r²SCAN predicts that La2Ir3PtSb4 (P-4m2) has a states at Fermi level with spin-orbit coupling of 0.60 per eV per atom.
r²SCAN predicts that Ag$_3$PdLa$_2$ (No. 25) has a colour CIELAB (L*) of 76, a colour CIELAB (a*) of 2, a colour CIELAB (b*) of 7 and a colour CIELAB (C*) of 7.
r2SCAN+U+rVV10 gives C$_{12}$H$_{20}$CoN$_2$O$_{12}$ (No. 2) a bulk modulus of 24 GPa.
HSE gives ZnCaSiO$_4$ (No. 63) a calculated least direct gap of 4.91 eV and a calculated band gap with spin-orbit coupling of 4.89 eV.
r²SCAN predicts that GaRh$_6$Ru (No. 123) has an absorption of a small sphere in water (400 to 700 nm) of 7.5 μm²/μm³ and an absorption of a small sphere in water (700 to 1350 nm) of 1.7 μm²/μm³.
r²SCAN predicts that Ti2CrNiIr2Al2 (P-4m2) has a states at the Fermi level per eV per atom of its element (Ti 3d) of 0.43, a states at the Fermi level per eV per atom of its element (Cr 3d) of 0.89, a states at the Fermi level per eV per atom of its element (Ni 3d) of 1.12, a states at the Fermi level per eV per atom of its element (Ir 5d) of 0.28 and a states at the Fermi level per eV per atom of its element (Al 3p) of 0.11.
r2SCAN+U gives V$_2$Sm$_5$O$_{12}$ (No. 12) (remark: 4f levels left out) an energy above hull of 20 meV/atom, a density of 6.75 g/cm³ and a net moment without 4f moments of 0.00 μB per formula unit.
r²SCAN gives Au$_3$AgPd$_2$ (No. 70) a states at the Fermi level of 0.30 per eV per atom.
r²SCAN predicts that Sn$_3$AlMg$_4$Sr$_2$ (No. 115) has a unscreened plasma energy of free electrons of 3.85 eV, a least unscreened plasma energy over polarisations of 0.81 eV, a lowest plasmon of 11.67 eV, a sunlight absorbed by an opaque piece of 49 %, a daylight through a 10 nm film of 22 % and a width of hyperbolic range of 0.66 eV.
r2SCAN+rVV10 predicts that CaSr$_2$Se$_3$ (No. 71) has an energy above hull of 14 meV/atom, a cohesive energy of 4.72 eV/atom and a density of 4.33 g/cm³.
r²SCAN predicts that ordered La$_3$In$_{0.8}$Al$_{0.2}$ (No. 123) has a formation energy of -0.35 eV/atom.
r²SCAN gives Sr3SbBO3 (P63/mmc) a mean Bader charge (Sr) of 1.52 e, a mean Bader charge (Sb) of -2.07 e, a mean Bader charge (B) of 2.40 e and a mean Bader charge (O) of -1.63 e.
r²SCAN gives Pd$_3$MnHf$_8$ (No. 123) a calculated band gap of 0.00 eV.
r2SCAN+rVV10 gives C24H40O2 (P-1) an elastic constant (C11) of 19.8 GPa, an elastic constant (C12) of 4.3 GPa, an elastic constant (C13) of 7.2 GPa, an elastic constant (C22) of 23.6 GPa, an elastic constant (C23) of 9.8 GPa and an elastic constant (C33) of 23.7 GPa.
r²SCAN gives Nb$_2$B (No. 140) (remark: metallic, and in good metals electrons carry most of the heat) a bulk over shear modulus of 1.47, a longitudinal sound speed of 7.44 km/s, a transverse sound speed of 4.45 km/s, a mean sound speed of 4.92 km/s, a Debye temperature of 612 K and a minimum lattice thermal conductivity of 1.6 W/(m K).
r²SCAN gives GaMn$_5$V$_4$ (No. 123) a states at the Fermi level per eV per atom of its element (V 3d) of 0.35, a states at the Fermi level per eV per atom of its element (Mn 3d) of 0.23, a states at the Fermi level per eV per atom of its element (Ga 4s) of 0.035 and a states at the Fermi level per eV per atom of its element (Ga 4p) of 0.21.
r²SCAN gives Tm2O2S (P-3m1) a distance to the next valence band of 0.00 eV.
r2SCAN+rVV10 gives La$_8$As$_3$NTe$_4$ (No. 166) an electrons per atom (filled shells, As 4p) of 3.7, a band centre from the Fermi level (filled shells, As 4p) of -2.56 eV, an electrons per atom (filled shells, N 2p) of 4.0, a band centre from the Fermi level (filled shells, N 2p) of -2.70 eV, an electrons per atom (filled shells, Te 5s) of 1.6 and a band centre from the Fermi level (filled shells, Te 5s) of -11.73 eV.
r2SCAN+U gives KMn$_6$P$_7$O$_{24}$ (No. 11) a nearest neighbours (P–O) of 1.50 Å, a nearest neighbours (Mn–O) of 2.10 Å and a nearest neighbours (K–O) of 2.73 Å.
r2SCAN+rVV10 shifted to the HSE06 gap gives K3YBi2Te6 (C2/m) a refractive index at long wavelengths of 3.01, an electronic permittivity of 9.07, a refractive index at 589 nm of 3.74, a birefringence at long wavelengths of 0.352, a birefringence at 589 nm of 0.822 and an onset of direct absorption at 1 per μm of 2.48 eV.
r2SCAN+U predicts that VSO$_4$F (No. 2) has a bulk over shear modulus of 1.53, a longitudinal sound speed of 5.80 km/s, a transverse sound speed of 3.43 km/s, a mean sound speed of 3.80 km/s, a Debye temperature of 492 K and a minimum lattice thermal conductivity of 1.3 W/(m K).
r²SCAN gives LaAu2Ga2 (P4/nmm) a unscreened plasma energy of free electrons of 4.94 eV, a least unscreened plasma energy over polarisations of 3.92 eV, a lowest plasmon of 11.63 eV, a plasmonic quality −ε1/ε2 at 633 nm of 0.27, a sunlight absorbed by an opaque piece of 38 % and a daylight through a 10 nm film of 28 %.
HSE gives InMgRbBr$_6$ (No. 163) a calculated least direct gap of 4.11 eV, a calculated band gap with spin-orbit coupling of 3.95 eV and a calculated least direct gap with spin-orbit coupling of 3.95 eV.
r²SCAN predicts that La5PdIn2 (Pbam) has a states at the Fermi level of 0.94 per eV per atom.